Calculated properties

An Al atom (in C6H18AlN3; bonded to 3 N, and to Cl of the surface) of reacted Al(NMe2)3 (turned into C6H18AlClN3 (with Cl from the slab, on Si)) on Cl-covered Si(100)-p(2×1) with all dimers doubly occupied (one Cl per dimer Si) (at a coverage of 0.85/nm²) was studied in PBEsol ΔSCF on r2SCAN+rVV10 geometries (remark: its lab check passed, but had no case like this; its calibration, in a metal, may not carry over; other products may be lower), where its EB(Al 2p3/2) (adsorbate-free surface E_vac = 0, calibrated to one experimental line) equals 78.05 eV.

An Al atom (in CH3AlCl; bonded to C and Cl, and to 2 N and Ga of the surface) of reacted AlMe2Cl (split into CH3AlCl (on Ga and N) and CH3 (on Ga)) on bare GaN(10-10) (coverage 1.01 per nm²) was studied in HSE06 ΔSCF on r2SCAN+rVV10 geometries (remark: its lab check passed, but had no case like this; its calibration, in a metal, may not carry over; other products may be lower), where its EB(Al 2p3/2) (adsorbate-free surface E_vac = 0, calibrated to one experimental line) equals 78.80 eV.

An Al atom (in C2H6Al; bonded to 2 C, and to 2 O of the surface) of the adsorbed product of the step O-H* + AlMe3 → O-AlMe2* + CH4 on Y2O3(111) (bixbyite, hydroxylated, bridging OH: 3.1 nm⁻²) (at a coverage of 0.52/nm²) was studied in PBEsol ΔSCF on r2SCAN+rVV10 geometries (remark: its lab check passed, but had no case like this; its calibration, in a metal, may not carry over; the product may have lower forms), where its EB(Al 2p3/2) (adsorbate-free surface E_vac = 0, calibrated to one experimental line) equals 76.52 eV.

A surface Al atom (bonded to 3 O, and to O of the adsorbate; 1.5 Å below the adsorbate-free surface's top heavy atom) beside intact adsorbed Ti(OiPr)4 on a-Al2O3 (7.2 OH/nm²) (at a coverage of 0.45/nm²) was studied in r2SCAN ΔSCF on r2SCAN+rVV10 geometries (remark: its lab check passed, but had no case like this; one small patch, and a learned potential made the glass; the surface is metastable, as it has a lower form; its calibration, in a metal, may not carry over; a bond of the surface opens), where its EB(Al 2p3/2) (adsorbate-free surface E_vac = 0, calibrated to one experimental line) equals 79.56 eV.

Within PBEsol ΔSCF on r2SCAN+rVV10 geometries, an Al atom (bonded to O and 2 C, and to O of the surface) of intact adsorbed AlMe2(OiPr) on α-quartz SiO2(0001) with Si–O–Si bridges closing the surface and no hydroxyls (at a coverage of 0.70/nm²) (remark: its lab check passed, but had no case like this; its calibration, in a metal, may not carry over) is found to have an EB(Al 2p3/2) (adsorbate-free surface E_vac = 0, calibrated to one experimental line) of 79.24 eV.

A surface Al atom (bonded to 3 N, and to O of the adsorbate; 1.8 Å below the adsorbate-free surface's top heavy atom; Al-N 1.86 to 1.88 Å, Al-adsorbate O 1.93 Å) beside intact adsorbed acetylacetone (enol) on F-covered AlN(0001) (3 F per 4 topmost Al) (at a coverage of 1.00/nm²) was studied in HSE06 ΔSCF on r2SCAN+rVV10 geometries (remark: its lab check passed, but had no case like this; the slab has an unscreened polarization field; the slab's own field lowers the top's lines by roughly 0.55 eV against the substrate's; its calibration, in a metal, may not carry over; a bond of the surface opens), where its EB(Al 2p3/2) (adsorbate-free surface E_vac = 0, calibrated to one experimental line) equals 80.54 eV.

Within PBEsol ΔSCF on r2SCAN+rVV10 geometries, an Al atom (bonded to 3 N of the surface) of reacted AlEt3 (split into Al (on N) and 3 × C2H5 (on Si)) on clean β-Si3N4(0001) slab (at a coverage of 0.67/nm²) (remark: its lab check passed, but had no case like this; the surface is metastable, as it has a lower form; its calibration, in a metal, may not carry over; other products may be lower) is found to have an EB(Al 2p3/2) (adsorbate-free surface E_vac = 0, calibrated to one experimental line) of 80.09 eV.

Within HSE06 ΔSCF on r2SCAN+rVV10 geometries, an Al atom (in AlCl2; bonded to 2 Cl, and to 2 O of the surface) of the adsorbed product of the step O-H* + AlCl3 → O-AlCl2* + HCl on Ge(100)-(2×1):H,OH with one of each on every dimer and all OH along the same edge of the row (at a coverage of 0.78/nm²) (remark: its lab check passed, but had no case like this; its calibration, in a metal, may not carry over; the product may have lower forms) is found to have an EB(Al 2p3/2) (adsorbate-free surface E_vac = 0, calibrated to one experimental line) of 79.01 eV.